DFT results

In2CrF6 (P-1) | r²SCAN+U | dE_g/dP: 16.4 meV/GPa | theoretical band gap volume deformation potential: -0.51 eV | theoretical volume deformation potential of the minimum direct band gap: -0.53 eV | normalized volume derivative of the magnetic moment, (V/M)(dM/dV): 0.02 | bulk modulus under hydrostatic loading: 31.3 GPa
RuAs3 (P-1) | r2SCAN meta-GGA | dE_g/dP: 18.1 meV/GPa | theoretical band gap volume deformation potential: -2.32 eV | theoretical volume deformation potential of the minimum direct band gap: -2.85 eV | bulk modulus under hydrostatic loading: 128 GPa
triclinic C12H20N2O6 (P-1) | r²SCAN+rVV10 | dE_g/dP: -68.4 meV/GPa | theoretical band gap volume deformation potential: 0.93 eV | theoretical volume deformation potential of the minimum direct band gap: 0.69 eV | bulk modulus under hydrostatic loading: 13.5 GPa
monoclinic BaCuFeF7 (C2) | r²SCAN+U | dE_g/dP: 1.5 meV/GPa | theoretical band gap volume deformation potential: -0.10 eV | theoretical volume deformation potential of the minimum direct band gap: -0.10 eV | normalized volume derivative of the magnetic moment, (V/M)(dM/dV): -0.01 | bulk modulus under hydrostatic loading: 66.0 GPa
orthorhombic RbErZnTe3 (Cmcm) | r²SCAN+rVV10 (remark: 4f levels left out) | dE_g/dP: -48.3 meV/GPa | theoretical band gap volume deformation potential: 1.08 eV | theoretical volume deformation potential of the minimum direct band gap: 0.93 eV | bulk modulus under hydrostatic loading: 22.3 GPa
orthorhombic La4O4S3 (Amm2) | r2SCAN meta-GGA | dE_g/dP: 15.4 meV/GPa | theoretical band gap volume deformation potential: -1.30 eV | theoretical volume deformation potential of the minimum direct band gap: -1.30 eV | bulk modulus under hydrostatic loading: 84.5 GPa
orthorhombic AgNiF3 (Cmcm) | r²SCAN+U | dE_g/dP: 5.7 meV/GPa | theoretical band gap volume deformation potential: -0.50 eV | theoretical volume deformation potential of the minimum direct band gap: -1.01 eV | normalized volume derivative of the magnetic moment, (V/M)(dM/dV): 0.02 | bulk modulus under hydrostatic loading: 87.9 GPa
orthorhombic SrDy2S4 (Pnma) | r2SCAN meta-GGA (remark: 4f levels left out) | dE_g/dP: -50.9 meV/GPa | theoretical band gap volume deformation potential: 3.19 eV | theoretical volume deformation potential of the minimum direct band gap: 3.19 eV | bulk modulus under hydrostatic loading: 62.8 GPa
C5H4O2N2 (P21/m) | r²SCAN+rVV10 | dE_g/dP: -63.2 meV/GPa | theoretical band gap volume deformation potential: 1.01 eV | theoretical volume deformation potential of the minimum direct band gap: 1.09 eV | bulk modulus under hydrostatic loading: 15.9 GPa
Cs2(N3)Br (P4/mbm) | r²SCAN+rVV10 | dE_g/dP: -83.5 meV/GPa | theoretical band gap volume deformation potential: 1.61 eV | theoretical volume deformation potential of the minimum direct band gap: 1.61 eV | bulk modulus under hydrostatic loading: 19.3 GPa
monoclinic La2ZnNiO6 (C2/m) | r²SCAN+U | dE_g/dP: 5.6 meV/GPa | theoretical band gap volume deformation potential: -0.98 eV | theoretical volume deformation potential of the minimum direct band gap: -2.90 eV | bulk modulus under hydrostatic loading: 174 GPa
Ge(TeO3)2 (P21/c) | r2SCAN meta-GGA | dE_g/dP: -76.4 meV/GPa | theoretical band gap volume deformation potential: 2.71 eV | theoretical volume deformation potential of the minimum direct band gap: 1.28 eV | bulk modulus under hydrostatic loading: 35.5 GPa
trigonal strontium boroarsenate (P3121) | r2SCAN meta-GGA | dE_g/dP: 25.1 meV/GPa | theoretical band gap volume deformation potential: -2.29 eV | theoretical volume deformation potential of the minimum direct band gap: -2.29 eV | bulk modulus under hydrostatic loading: 91.2 GPa
rhombohedral zinc fluorosilicate (R-3) | r2SCAN meta-GGA | dE_g/dP: 30.8 meV/GPa | theoretical band gap volume deformation potential: -1.07 eV | theoretical volume deformation potential of the minimum direct band gap: -2.05 eV | bulk modulus under hydrostatic loading: 34.7 GPa
rhombohedral Ba3ZnO4 (R-3c) | r2SCAN meta-GGA | dE_g/dP: -5.8 meV/GPa | theoretical band gap volume deformation potential: 0.44 eV | theoretical volume deformation potential of the minimum direct band gap: -1.96 eV | bulk modulus under hydrostatic loading: 76.4 GPa
2H-tungsten disulfide (P63/mmc) | r²SCAN+rVV10 | dE_g/dP: -111 meV/GPa | theoretical band gap volume deformation potential: 3.94 eV | theoretical volume deformation potential of the minimum direct band gap: -0.53 eV | bulk modulus under hydrostatic loading: 35.5 GPa; vs experiment: bulk modulus = 61 GPa
monoclinic LiAc(CO3)2 (C2/c) | r2SCAN meta-GGA | dE_g/dP: 22.1 meV/GPa | theoretical band gap volume deformation potential: -1.96 eV | theoretical volume deformation potential of the minimum direct band gap: -1.53 eV | bulk modulus under hydrostatic loading: 88.7 GPa
tetragonal ordered In0.5Al0.5Sb (I-42d) | r²SCAN+rVV10 | dE_g/dP: 139 meV/GPa | theoretical band gap volume deformation potential: -7.19 eV | theoretical volume deformation potential of the minimum direct band gap: -7.19 eV | bulk modulus under hydrostatic loading: 51.8 GPa
Bi2MnSe4 (C2/m) | r²SCAN+rVV10 | dE_g/dP: -5.1 meV/GPa | theoretical band gap volume deformation potential: 0.25 eV | theoretical volume deformation potential of the minimum direct band gap: -0.36 eV | normalized volume derivative of the magnetic moment, (V/M)(dM/dV): 0.13 | bulk modulus under hydrostatic loading: 48.2 GPa
PdSO3 (P21/m) | r²SCAN+rVV10 | dE_g/dP: -21.5 meV/GPa | theoretical band gap volume deformation potential: 0.64 eV | theoretical volume deformation potential of the minimum direct band gap: -0.16 eV | bulk modulus under hydrostatic loading: 29.9 GPa
Na2SrVO(PO4)2 (Pnma) | r²SCAN+U | dE_g/dP: 2.9 meV/GPa | theoretical band gap volume deformation potential: -0.26 eV | theoretical volume deformation potential of the minimum direct band gap: -0.41 eV | normalized volume derivative of the magnetic moment, (V/M)(dM/dV): 0.22 | bulk modulus under hydrostatic loading: 87.9 GPa
cubic Ba3Fe2O5Br2 (I213) | r²SCAN+U | dE_g/dP: 8.3 meV/GPa | theoretical band gap volume deformation potential: -0.56 eV | theoretical volume deformation potential of the minimum direct band gap: -0.59 eV | normalized volume derivative of the magnetic moment, (V/M)(dM/dV): 0.14 | bulk modulus under hydrostatic loading: 67.6 GPa
ZrVO4 (I41/a) | r²SCAN+U | dE_g/dP: -10.0 meV/GPa | theoretical band gap volume deformation potential: 2.09 eV | theoretical volume deformation potential of the minimum direct band gap: 2.09 eV | normalized volume derivative of the magnetic moment, (V/M)(dM/dV): 0.22 | bulk modulus under hydrostatic loading: 210 GPa
monoclinic In2Se2S (C2/m) | r²SCAN+rVV10 | dE_g/dP: -15.9 meV/GPa | theoretical band gap volume deformation potential: 0.30 eV | theoretical volume deformation potential of the minimum direct band gap: -0.49 eV | bulk modulus under hydrostatic loading: 19.0 GPa
maxwellite (NaFe(AsO4)F) | r²SCAN+U | dE_g/dP: 10.0 meV/GPa | theoretical band gap volume deformation potential: -0.82 eV | theoretical volume deformation potential of the minimum direct band gap: -0.73 eV | normalized volume derivative of the magnetic moment, (V/M)(dM/dV): 0.02 | bulk modulus under hydrostatic loading: 81.3 GPa
Cu3Ti2Nb2O12 (C2/m) | r2SCAN meta-GGA | dE_g/dP: -2.5 meV/GPa | theoretical band gap volume deformation potential: 0.58 eV | theoretical volume deformation potential of the minimum direct band gap: 0.62 eV | normalized volume derivative of the magnetic moment, (V/M)(dM/dV): 0.25 | bulk modulus under hydrostatic loading: 229 GPa
cubic magnesium sulfide (F-43m) | r2SCAN meta-GGA | dE_g/dP: 88.8 meV/GPa | theoretical band gap volume deformation potential: -5.32 eV | theoretical volume deformation potential of the minimum direct band gap: -5.32 eV | bulk modulus under hydrostatic loading: 59.8 GPa; vs experiment: MgS (Fm-3m): bulk modulus = 78.9 GPa
InPS4 (P-1) | r²SCAN+rVV10 | dE_g/dP: -99.1 meV/GPa | theoretical band gap volume deformation potential: 1.68 eV | theoretical volume deformation potential of the minimum direct band gap: 0.73 eV | bulk modulus under hydrostatic loading: 17.0 GPa
tetragonal Ba2SrSc2O6 (I4/mmm) | r2SCAN meta-GGA | dE_g/dP: 13.4 meV/GPa | theoretical band gap volume deformation potential: -1.41 eV | theoretical volume deformation potential of the minimum direct band gap: -1.41 eV | bulk modulus under hydrostatic loading: 105 GPa
tetragonal MgSnMoO6 (P42nm) | r2SCAN meta-GGA | dE_g/dP: -4.9 meV/GPa | theoretical band gap volume deformation potential: 0.84 eV | theoretical volume deformation potential of the minimum direct band gap: 0.84 eV | bulk modulus under hydrostatic loading: 171 GPa
hexagonal vanadium monosulfide (P63/mmc) | r2SCAN meta-GGA | dE_g/dP: -24.7 meV/GPa | theoretical band gap volume deformation potential: 2.36 eV | theoretical volume deformation potential of the minimum direct band gap: 2.14 eV | normalized volume derivative of the magnetic moment, (V/M)(dM/dV): 0.50 | bulk modulus under hydrostatic loading: 95.6 GPa
cubic TaRuSb (F-43m) | r2SCAN meta-GGA | dE_g/dP: -3.3 meV/GPa | theoretical band gap volume deformation potential: 0.64 eV | theoretical volume deformation potential of the minimum direct band gap: -0.97 eV | bulk modulus under hydrostatic loading: 191 GPa